{"formula": "orthorhombic ordered GeTe0.5Se0.5", "sg": "Pmc2_1", "xc": "GW (G0W0 from PBE)", "calculated energy gap [eV]": 0.6}
{"formula": "hexagonal NiBN2", "sg": "P-6m2", "xc": "r2SCAN", "calculated energy gap [eV]": 0.0}
{"formula": "rhombohedral LiFePO4", "sg": "R-3", "case": "+4.5% (0001) biaxial strain", "xc": "PBE", "remark": "not the ground state", "calculated energy gap [eV]": 0.0}
{"formula": "LiI", "sg": "Fm-3m", "case": "-3% biaxial strain in the (001) plane", "xc": "LDA", "calculated energy gap [eV]": 4.2, "experiment": "unstrained LiI (Fm-3m): band gap 6.0 eV"}
{"formula": "Pt4SiGe5", "sg": "Imm2", "case": "on the lattice of Sn4SiGe5", "xc": "LAK", "calculated energy gap [eV]": 0.0}
{"formula": "tetragonal ScVZn2", "sg": "P4/mmm", "case": "lattice fixed to that of ScVCu2", "xc": "PBE", "calculated energy gap [eV]": 0.0}
{"formula": "cubic CsRbPtCl6", "sg": "F-43m", "case": "under 3 GPa", "xc": "HSE06@PBE", "calculated energy gap [eV]": 3.0}
{"formula": "MoSi2-type OsAl2", "case": "(001) plane strained biaxially by +1.6%, remaining dimensions unchanged", "xc": "PBEsol", "calculated energy gap [eV]": 0.2}
{"formula": "orthorhombic TaMoO4", "sg": "Cmmm", "xc": "revPBE", "remark": "doubtful: the cell isn't fully relaxed", "calculated energy gap [eV]": 0.0}
{"formula": "B1 CaS", "xc": "revPBE", "calculated energy gap [eV]": 2.5, "experiment": "band gap 4.4 eV (indirect)"}
{"formula": "BeZnSe2", "sg": "P3m1", "xc": "HSE06@PBE", "calculated energy gap [eV]": 3.4}
{"formula": "trigonal In3Ga2AlSb6", "sg": "P3m1", "case": "P3m1 ordering, 25% unlike pairs", "xc": "r2SCAN", "calculated energy gap [eV]": 0.0}
{"formula": "alpha-Sn", "sg": "Fd-3m", "case": "+1% biaxial strain in the (111) plane", "xc": "RPBE", "calculated energy gap [eV]": 0.0, "experiment": "unstrained Sn (α (gray tin), Fd-3m): band gap 0.0 eV (zero-gap)"}
{"formula": "trigonal VS2", "sg": "P-3m1", "case": "+1.2% (0001) biaxial strain", "xc": "r²SCAN+rVV10", "calculated energy gap [eV]": 0.0}
{"formula": "TiO2(B)", "sg": "C2/m", "case": "+1.6% biaxial strain in the (001) plane", "xc": "AM05", "calculated energy gap [eV]": 2.7, "experiment": "TiO2 (TiO2 (B), C2/m): band gap 3.0 eV (n-type)"}
{"formula": "rhombohedral Ni2AsI", "sg": "R3m", "xc": "MS2", "calculated energy gap [eV]": 0.0}
{"formula": "Y2ScTiO6", "sg": "I4/m", "xc": "PBE", "calculated energy gap [eV]": 0.0}
{"formula": "tetragonal LaTaO4", "sg": "P4/mmm", "case": "lattice fixed to that of LuTaO4", "xc": "HSE06", "calculated energy gap [eV]": 2.9}
{"formula": "orthorhombic BeZn2", "sg": "Amm2", "xc": "PBEsol", "calculated energy gap [eV]": 0.0}
{"formula": "MoS2", "case": "sheet, -1.6% biaxial strain in its plane", "xc": "HSE06", "calculated energy gap [eV]": 2.5}
{"formula": "monoclinic ordered Mg0.5Hg1.5GeSe4", "sg": "C2", "xc": "HSE06", "calculated energy gap [eV]": 1.3}
{"formula": "tetragonal ZrSiN2", "sg": "P4/mmm", "xc": "PBE", "calculated energy gap [eV]": 0.0}
{"formula": "Bi2Te2S", "case": "two-dimensional (2D) nanosheet", "xc": "PBE0@PBE", "calculated energy gap [eV]": 2.1}
{"formula": "D023 ZrAl3", "sg": "I4/mmm", "xc": "rSCAN", "calculated energy gap [eV]": 0.0, "experiment": "band gap 0 eV (tetragonal, a metal, no gap)"}